* a-InGaZnO (In:Ga:Zn = 2:1:1), Ga atom (bonded to 4 O; 2.75 Å from the defect) at an O vacancy (charge +2; the missing O was bonded to 1 In and 2 Ga; nearest metals In at 2.1 Å, Ga at 2.6 Å, Ga at 2.7 Å, Zn at 3.2 Å and In at 3.3 Å): HSE06 on r2SCAN geometries (remark: such values missed their lab check; a learned potential made the glass) quadrupole coupling C_Q of ⁷¹Ga -24.7 MHz
* a-InGaZnO (In:Ga:Zn = 2:1:2), Ga atom (bonded to 5 O; 2.60 Å from the defect) at interstitial H (charge -1; as a hydroxyl; nearest metals Zn at 2.4 Å, Ga at 2.5 Å, Ga at 2.6 Å, In at 2.8 Å and Ga at 2.8 Å): LAK on r2SCAN geometries (remark: such values missed their lab check; a learned potential made the glass; the structure isn't a minimum in HSE06; it may ionize in a larger cell; metals trap two of the electrons, and in HSE06 such forms are almost never as stable as charge +1; includes a lasting rearrangement of the glass) quadrupole coupling C_Q of ⁷¹Ga -24.8 MHz
* a-InGaZnO (In:Ga:Zn = 2:3:1), Ga atom (bonded to 5 O; 3.65 Å from the defect) at interstitial H (charge +1; as a hydroxyl; nearest metals Ga at 2.4 Å, Zn at 2.8 Å, In at 2.8 Å, In at 3.4 Å and In at 3.5 Å): HSE06 on r2SCAN geometries (remark: such values missed their lab check; a learned potential made the glass) quadrupole coupling C_Q of ⁷¹Ga 18.6 MHz
* amorphous Ga-Zn mixed oxide with a molar Ga-to-Zn ratio of 1:2, Ga atom (bonded to 4 O; 3.90 Å from the defect) at interstitial H (charge +1; as a hydroxyl; nearest metals Zn at 2.5 Å, Zn at 2.5 Å, Zn at 2.5 Å, Zn at 2.9 Å and Ga at 2.9 Å): HSE06 on r2SCAN geometries (remark: such values missed their lab check; a learned potential made the glass; the sign means little, as η is near 1) quadrupole coupling C_Q of ⁷¹Ga -16.8 MHz
* amorphous form of InGaZnO4, Ga atom (bonded to 4 O; 3.56 Å from the defect) at interstitial H (charge -1; as H on metal; nearest metals Zn at 1.7 Å, Zn at 1.7 Å, In at 2.6 Å, Ga at 3.3 Å and Zn at 3.3 Å): LAK on r2SCAN geometries (remark: such values missed their lab check; a learned potential made the glass; usually not the lowest form at this charge) quadrupole coupling C_Q of ⁷¹Ga 19.7 MHz
* amorphous In-Ga mixed oxide with a molar In-to-Ga ratio of 1:5, Ga atom (with a share of the trapped electrons; neighbours O at 1.88, 1.97 and 2.02 Å; H at 1.71 Å; nearest metal In at 2.59 Å; 1.71 Å from the defect) at an O vacancy holding one H (charge -1; as H on metal; the missing O was bonded to 3 Ga; nearest metals Ga at 1.8 Å, Ga at 1.9 Å, Ga at 2.2 Å, Ga at 3.3 Å and Ga at 3.9 Å): HSE06 on r2SCAN geometries (remark: such values missed their lab check; a learned potential made the glass; metals trap two of the electrons, and in HSE06 such forms are almost never as stable as charge +1) quadrupole coupling C_Q of ⁷¹Ga 16.8 MHz, field-gradient asymmetry η 0.64
* amorphous In-Ga mixed oxide with a molar In-to-Ga ratio of 1:1, Ga atom (bonded to 4 O; 3.07 Å from the defect) at an O vacancy (charge +2; the missing O was bonded to 2 In and 1 Ga; nearest metals In at 2.2 Å, In at 2.4 Å, Ga at 2.8 Å, Ga at 3.1 Å and Ga at 3.4 Å): r2SCAN meta-GGA (remark: such values missed their lab check; a learned potential made the glass; includes a lasting rearrangement of the glass) quadrupole coupling C_Q of ⁷¹Ga 17.1 MHz, field-gradient asymmetry η 0.43
* amorphous form of Ga2O3, Ga atom (bonded to 5 O; 3.70 Å from the defect) at interstitial H (charge -1; as H on metal; nearest metals Ga at 1.6 Å, Ga at 2.1 Å, Ga at 2.8 Å, Ga at 2.8 Å and Ga at 3.5 Å): HSE06 on r2SCAN geometries (remark: such values missed their lab check; a learned potential made the glass; usually not the lowest form at this charge) quadrupole coupling C_Q of ⁷¹Ga -24.9 MHz
* a-InGaZnO (In:Ga:Zn = 1:3:2), Ga atom (with a share of the trapped electrons; neighbours O at 1.89, 1.90 and 1.96 Å; nearest metal Ga at 2.49 Å; 2.37 Å from the defect) at interstitial H (charge -1; as a hydroxyl; nearest metals Zn at 2.3 Å, Ga at 2.4 Å, Ga at 2.4 Å, In at 2.8 Å and In at 3.2 Å): LAK on r2SCAN geometries (remark: such values missed their lab check; a learned potential made the glass; metals trap two of the electrons, and in HSE06 such forms are almost never as stable as charge +1; includes a lasting rearrangement of the glass) quadrupole coupling C_Q of ⁷¹Ga -19.6 MHz, field-gradient asymmetry η 0.41
* amorphous In-Ga mixed oxide with a molar In-to-Ga ratio of 3:1, Ga atom (bonded to 5 O; to 4 O without the defect; 3.73 Å from the defect) at an O vacancy (charge 0; the missing O was bonded to 3 In and 1 Ga; nearest metals Ga at 1.5 Å, In at 1.8 Å, In at 2.4 Å, In at 3.3 Å and Ga at 3.3 Å): r2SCAN meta-GGA (remark: such values missed their lab check; a learned potential made the glass) quadrupole coupling C_Q of ⁷¹Ga -21.4 MHz, field-gradient asymmetry η 0.63
* amorphous In-Ga-Zn oxide (In:Ga:Zn = 1:2:1), Ga atom (bonded to 4 O at 1.83 to 1.91 Å), defect-free, quenched sample 4: r2SCAN meta-GGA (remark: such values missed their lab check; a learned potential made the glass) quadrupole coupling C_Q of ⁷¹Ga -17.8 MHz, field-gradient asymmetry η 0.77
* amorphous In-Ga-Zn oxide (In:Ga:Zn = 3:1:1), Ga atom (bonded to 4 O; 2.93 Å from the defect) at interstitial H (charge -1; as H on metal; nearest metals In at 1.8 Å, In at 2.2 Å, Ga at 2.9 Å, In at 3.0 Å and Zn at 3.7 Å): HSE06 on r2SCAN geometries (remark: such values missed their lab check; a learned potential made the glass; usually not the lowest form at this charge; includes a lasting rearrangement of the glass) quadrupole coupling C_Q of ⁷¹Ga -25.2 MHz
* a-InGaZnO (In:Ga:Zn = 1:4:1), Ga atom (bonded to 5 O; 2.34 Å from the defect) at an O vacancy holding one H (charge +1; as H on metal; the missing O was bonded to 3 Ga; nearest metals Ga at 1.8 Å, Ga at 2.3 Å, Ga at 2.8 Å, Ga at 3.0 Å and Ga at 3.1 Å): HSE06 on r2SCAN geometries (remark: such values missed their lab check; a learned potential made the glass) quadrupole coupling C_Q of ⁷¹Ga 23.1 MHz
* a-InGaZnO (In:Ga:Zn = 5:1:3), Ga atom (bonded to 4 O; 3.48 Å from the defect) at an O vacancy holding one H (charge -1; as H on metal; the missing O was bonded to 1 Ga and 2 Zn; nearest metals Zn at 2.0 Å, Zn at 2.0 Å, Ga at 2.1 Å, In at 2.6 Å and Ga at 3.3 Å): r2SCAN meta-GGA (remark: such values missed their lab check; a learned potential made the glass; metals trap two of the electrons, and in HSE06 such forms are almost never as stable as charge +1) quadrupole coupling C_Q of ⁷¹Ga 17.2 MHz, field-gradient asymmetry η 0.47
* amorphous Ga-Zn mixed oxide with a molar Ga-to-Zn ratio of 5:1, Ga atom (bonded to 4 O; to 5 O without the defect; 2.20 Å from the defect) at an O vacancy holding one H (charge +1; as H on metal; the missing O was bonded to 3 Ga; nearest metals Ga at 1.7 Å, Ga at 1.8 Å, Ga at 2.2 Å, Ga at 3.5 Å and Ga at 3.5 Å): LAK on r2SCAN geometries (remark: such values missed their lab check; a learned potential made the glass) quadrupole coupling C_Q of ⁷¹Ga 24.7 MHz